Calculations on spinel cobalt chromite with HSE06+D3 (remark: D3 may have made this false) yield a ΔEf of -2.21 eV/atom. Experiment gives it a formation enthalpy of -1432.2 kJ/mol (spinel, 298 K).